DFT results

With LAK + Landauer transport, we obtain for an B interstitial at the Σ3 (111)[1-10] symmetric tilt grain boundary of CsCl-type NiAl (3.52 at/nm² of solute) (remark: the same calculation in r2SCAN missed its lab check on pure metals' clean boundaries; may not be converged) a specific resistance added to the clean boundary's of 0.173 fΩ m², a specific resistance of 0.890 fΩ m², a mean electron reflection probability of 49.0 % and a Landauer conductance per area of 0.5501 ×10¹⁵ S/m².

Calculations on H at the Σ3(111)[1-10] coherent twin boundary in fcc Rh (at interstitial sites, 1.33 atoms nm⁻² of solute) with r2SCAN + Landauer transport (remark: this method missed its lab check on pure metals' clean boundaries; the solute hardly binds there; the solute's site lies off the boundary plane; may not be converged) yield a specific resistance added to the clean boundary's of 0.0041 fΩ m², a specific resistance of 0.0777 fΩ m², a mean electron reflection probability of 14.7 % and a Landauer conductance per area of 1.889 ×10¹⁵ S/m².

With LAK + Landauer transport, we obtain for Ta at the Σ11 (113) symmetric tilt boundary about [1-10] in fcc Ir (substitutional solute on the Ir site, 2.72 atoms nm⁻²) (remark: the same calculation in r2SCAN missed its lab check on pure metals' clean boundaries; may not be converged) a specific resistance added to the clean boundary's of 0.158 fΩ m², a specific resistance of 0.456 fΩ m², a mean electron reflection probability of 47.8 % and a Landauer conductance per area of 1.047 ×10¹⁵ S/m².

With LAK + Landauer transport, we obtain for θ-CuAl2 symmetric tilt grain boundary (101)[010] with substitutional W on Cu sites (4.34 at/nm² of solute) (remark: the same calculation in r2SCAN missed its lab check on pure metals' clean boundaries; a lower structure of the clean boundary exists; the solute changed the boundary's structure; may not be converged) a specific resistance added to the clean boundary's of 1.84 fΩ m², a specific resistance of 2.51 fΩ m², a mean electron reflection probability of 70.6 % and a Landauer conductance per area of 0.2810 ×10¹⁵ S/m².

Calculations on Cu at the (10-12)[1-210] symmetric tilt grain boundary in hcp Ru (substituting for Ru, 2.92 solute atoms per nm²) with r2SCAN + Landauer transport (remark: this method missed its lab check on pure metals' clean boundaries; may not be converged) yield a specific resistance added to the clean boundary's of -0.005 fΩ m², a specific resistance of 0.539 fΩ m², a mean electron reflection probability of 48.4 % and a Landauer conductance per area of 0.8975 ×10¹⁵ S/m².

With r2SCAN + Landauer transport, we obtain for Mo substituting for Ti at the (011) twin boundary in C54 TiSi2 (0.88 solute atoms per nm², with a the shortest axis and c the longest) (remark: this method missed its lab check on pure metals' clean boundaries; the solute hardly binds there; the solute's site lies off the boundary plane; may not be converged) a specific resistance added to the clean boundary's of 0.153 fΩ m², a specific resistance of 0.980 fΩ m², a mean electron reflection probability of 37.5 % and a Landauer conductance per area of 0.3825 ×10¹⁵ S/m².

Calculations on the bcc Mo Σ9 (114)[1-10] symmetrical tilt grain boundary containing Si (substitutional solute on the Mo site, 2.37 atoms nm⁻²) with LAK + Landauer transport (remark: the same calculation in r2SCAN missed its lab check on pure metals' clean boundaries; may not be converged) yield a specific resistance added to the clean boundary's of -0.053 fΩ m², a specific resistance of 0.903 fΩ m², a mean electron reflection probability of 51.7 % and a Landauer conductance per area of 0.5724 ×10¹⁵ S/m².

With PBEsol + Landauer transport, we obtain for Ag substituting for Mo at the (112)[1-10] symmetric tilt grain boundary in C11b MoSi2 (2.44 solute atoms per nm²) (remark: the same calculation in r2SCAN missed its lab check on pure metals' clean boundaries; the functionals differ widely on the added resistance; may not be converged; sensitive to the cell, as the crystal has few channels) a specific resistance added to the clean boundary's of -3.5 fΩ m², a specific resistance of 10.2 fΩ m², a mean electron reflection probability of 59.6 % and a Landauer conductance per area of 0.05837 ×10¹⁵ S/m².